First-principles data

With transition-state theory on r2SCAN+rVV10, we obtain for the reaction Mo(cht)(CO)3 → Mo(cht)(CO)2* + CO (Mo(cht)(CO)3 = tricarbonyl(cycloheptatriene)molybdenum) on amorphous HfO2 with 6.7 OH per nm² (1.19 nm² cell, gas at 10 Pa) (remark: not checked against measurements; one patch of a glass that a learned potential made) a Arrhenius activation energy of desorption of the gaseous product (250 °C) of 0.16 eV, a log10 of the prefactor of desorption of the gaseous product in s⁻¹ (250 °C) of 13.9 and a log10 of the rate constant of desorption of the gaseous product in s⁻¹ (250 °C) of 12.4. With transition-state theory on optB88-vdW//r2SCAN+rVV10, we obtain for the reaction O-H* + Ru(EtCp)2 → O-Ru(EtCp)* + EtCpH (Ru(EtCp)2 = bis(ethylcyclopentadienyl)ruthenium) at a full inhibitor layer of (dimethylamino)dimethyl(3,3,3-trifluoropropyl)silane (bound by SiMe2(C2H4CF3)(NMe2) + H* → SiC5H10F3* + C2H7N; 2.1 per nm²) on a-SiO2 with a surface OH coverage of 4.1 per nm² (1.45 nm² cell, gas at 10 Pa) (remark: not checked against measurements; one patch of a glass that a learned potential made; the separated products may be too high; the slab has a lower form; with estimated vibrations) a Arrhenius activation energy of desorption of the gaseous product (250 °C) of 0.98 eV and a log10 of the rate constant of desorption of the gaseous product in s⁻¹ (250 °C) of 11.1.